gallium phosphide (P6$_{3}$mc, #186), extrinsic-type stacking fault on the (0001) plane; PBEsol on r2SCAN geometries (remark: not checked against measurements); fault energy -66.1 mJ/m²
gallium arsenide (P6$_{3}$mc, #186), embedded four-layer slab with cubic stacking on (0001), both boundaries taken together; HSE06 on r2SCAN geometries (remark: not checked against measurements); fault energy -93.9 mJ/m²
silicon carbide (P6$_{3}$mc, #186), single-layer Shockley stacking fault, (1,3) in Zhdanov's notation, in the (0001) plane, 4H polytype, Zhdanov notation read towards the Si face; HSE06 on r2SCAN geometries; fault energy 14.8 mJ/m²
indium phosphide (F$\bar{4}$3m, #216), twinned slab bounded by two (111) twin boundaries three interplanar spacings apart, both boundaries taken together; LDA on r2SCAN geometries (remark: not checked against measurements); fault energy 21.0 mJ/m²